Formula; Space group; Case; Theory; Result
Ba4Zr3PbO12; Im-3m; +0.8% uniaxial strain along [111]; r²SCAN; "E_strained − E_unstrained 0.638 meV/atom; σ_uniaxial (tensile > 0) 1.693 GPa"
Pb2SnSSe2; P-3m1; +2% isotropic strain within the (10-10) plane; BEEF-vdW; "E_strained − E_unstrained 5.531 meV/atom; average in-plane stress (σxx + σyy)/2 (tensile > 0) 1.508 GPa"
chalcopyrite ZnSiP2; I-42d; -2% uniaxial strain along [110]; PET-OMat-S (machine-learned potential); "E_strained − E_unstrained 3.684 meV/atom; σ_uniaxial (tensile > 0) -3.035 GPa"
PtS; P4_2/m; +0.75% isotropic strain within the (001) plane; LDA; "E_strained − E_unstrained 1.486 meV/atom; average in-plane stress (σxx + σyy)/2 (tensile > 0) 1.880 GPa"
Zn6SeSTe4; I222; -1.6% biaxial strain in the (010) plane; PBEsol; "E_strained − E_unstrained 4.063 meV/atom; average in-plane stress (σxx + σyy)/2 (tensile > 0) -1.809 GPa"
CsRb2Ir3S6; Cm; +1% isotropic strain within the (001) plane; r²SCAN; "E_strained − E_unstrained 2.514 meV/atom; average in-plane stress (σxx + σyy)/2 (tensile > 0) 1.836 GPa"
full-Heusler NbFe2Al; Fm-3m; -2% isotropic strain within the (110) plane; SevenNet-l3i5 (machine-learned potential); "E_strained − E_unstrained 11.41 meV/atom; average in-plane stress (σxx + σyy)/2 (tensile > 0) -7.347 GPa"
SrCaNI; P-3m1; -1.5% biaxial strain in the (0001) plane, other dimensions held; r²SCAN; "E_strained − E_unstrained 4.862 meV/atom; average in-plane stress (σxx + σyy)/2 (tensile > 0) -2.160 GPa"
Sc2Se3; Immm; uniaxially strained by -0.5% along [010]; LAK; "E_strained − E_unstrained 0.350 meV/atom; σ_uniaxial (tensile > 0) -0.700 GPa"
AlBN2; R3m; uniaxially strained by +1.6% along [0001]; PBEsol; "E_strained − E_unstrained 4.085 meV/atom; σ_uniaxial (tensile > 0) 10.04 GPa"
InGaAl2N4; I-4; +1.5% isotropic strain within the (001) plane; PBEsol; "E_strained − E_unstrained 3.439 meV/atom; average in-plane stress (σxx + σyy)/2 (tensile > 0) 3.239 GPa"
Mg4Zn3O7; I4/mmm; -3% isotropic strain within the (001) plane; PET-OMat-S (machine-learned potential); "E_strained − E_unstrained 15.90 meV/atom; average in-plane stress (σxx + σyy)/2 (tensile > 0) -9.293 GPa"
ScNiAs; F-43m; -1.5% (001) biaxial strain, out-of-plane dimension fixed; LDA; "E_strained − E_unstrained 7.843 meV/atom; average in-plane stress (σxx + σyy)/2 (tensile > 0) -5.413 GPa"
InAlGa2TeSe3; Cm; -0.8% isotropic strain within the (100) plane; PET-MAD-S 1.6+D3(BJ) (machine-learned potential); "E_strained − E_unstrained 1.113 meV/atom; average in-plane stress (σxx + σyy)/2 (tensile > 0) -0.803 GPa"
ZrSn2S4Se2; P3m1; -1.5% uniaxial strain along [11-20]; MACE-MPA-0+D3(BJ) (machine-learned potential); "E_strained − E_unstrained 1.901 meV/atom; σ_uniaxial (tensile > 0) -1.795 GPa"
TeO3; R-3c; +1.6% biaxial strain in the (10-10) plane; LDA; "E_strained − E_unstrained 4.571 meV/atom; average in-plane stress (σxx + σyy)/2 (tensile > 0) 4.372 GPa"
zinc-blende ZnSe; F-43m; +2% biaxial strain in the (110) plane; PBEsol; "E_strained − E_unstrained 6.303 meV/atom; average in-plane stress (σxx + σyy)/2 (tensile > 0) 2.335 GPa"
Sr2OIBr; Ima2; +1.5% (100) biaxial strain, out-of-plane dimension fixed; PBEsol; "E_strained − E_unstrained 2.347 meV/atom; average in-plane stress (σxx + σyy)/2 (tensile > 0) 0.806 GPa"
K2HfTeO6; Fm-3m; uniaxially strained by +2.4% along [001]; PBEsol; "E_strained − E_unstrained 7.512 meV/atom; σ_uniaxial (tensile > 0) 7.505 GPa"
zinc-blende ZnS; F-43m; -3% uniaxial strain along [001], other dimensions held; PBEsol+D3(BJ); "E_strained − E_unstrained 6.177 meV/atom; σ_uniaxial (tensile > 0) -3.459 GPa"
AgGa3As2Se2; P-4m2; +1.2% isotropic strain within the (110) plane; PET-MAD-S 1.6+D3(BJ) (machine-learned potential); "E_strained − E_unstrained 1.675 meV/atom; average in-plane stress (σxx + σyy)/2 (tensile > 0) 0.941 GPa"
HP3-SiS2; -; +1.6% isotropic strain within the (110) plane; LDA; "E_strained − E_unstrained 2.229 meV/atom; average in-plane stress (σxx + σyy)/2 (tensile > 0) 1.073 GPa"
MgO; -; uniaxially strained by +1% along [111]; PBEsol; "E_strained − E_unstrained 0.946 meV/atom; σ_uniaxial (tensile > 0) 3.308 GPa"
ScAl2CNO; R-3m; +1.5% uniaxial strain along [11-20]; SevenNet-l3i5+D3(BJ) (machine-learned potential); "E_strained − E_unstrained 2.122 meV/atom; σ_uniaxial (tensile > 0) 4.100 GPa"